Simulation summary

Zn5Te2SSe2 in P1, P1 order with 67% unlike pairs by r2SCAN meta-GGA => unit-cell parameter a 5.786 angstrom, lattice parameter b 7.086 angstrom, c-axis lattice parameter 7.086 angstrom, D$_{calc}$ 5.295 g/cm³, mean distance to the closest neighbouring atom 2.440 angstrom